{"formula": "alpha-quartz germanium dioxide", "case": "gallium interstitial migration, path: the lowest for long-range travel along one line, charge +3", "xc": "DFT-HSE06", "remark": "a rival form or path lies close; not checked against measurements", "migration volume (positive if pressure raises the barrier) [Å^3]": -0.9, "strain derivative of the migration barrier for biaxial strain in the (001) plane (tensile positive) [meV/%]": -7, "smallest signed change in migration barrier per unit tensile strain over all orientations, uniaxial stress along [100] [meV/%]": -12, "maximum strain derivative of the migration barrier over orientations, uniaxial stress along [100] (tensile strain positive) [meV/%]": 17}